Simulation summary

DFT (r2SCAN) run on VNiPt₆ intermetallic in P4/mmm, no. 123 finished: states at the Fermi level per eV per atom of its element (V 3d) = 1.23, states at the Fermi level per eV per atom of its element (Ni 3d) = 1.14, states at the Fermi level per eV per atom of its element (Pt 5d) = 0.86
r²SCAN+rVV10 run on BaSrPtGe (barium strontium platinum germanide) in R3m, no. 160 finished: states at the Fermi level per eV per atom of its element (Ba 5d) = 0.42, states at the Fermi level per eV per atom of its element (Sr 4d) = 0.37, states at the Fermi level per eV per atom of its element (Pt 5d) = 0.20, states at the Fermi level per eV per atom of its element (Ge 4s) = 0.029, states at the Fermi level per eV per atom of its element (Ge 4p) = 0.48